Calculations on Na2TaNbS4 (P-6m2) with r2SCAN meta-GGA yield a calculated electronic band gap of 0.75 eV.